First-principles data

Crystal  Symmetry  Functional  Reflectance at 450 nm [%]  Reflectance at 550 nm [%]  Reflectance at 633 nm [%]  Reflectance at 650 nm [%]
Sc5NS4  I4/mmm, No. 139  r2SCAN meta-GGA  9  51  66  68